Computed values

Calculations on the (112) surface of delta-GeS2 (I41/acd) (ending in 0.5 S (out of 5 S) over Ge, 4.5 S (out of 5 S) and 3 S) with r²SCAN+rVV10 yield a surface energy of 0.7 J/m2.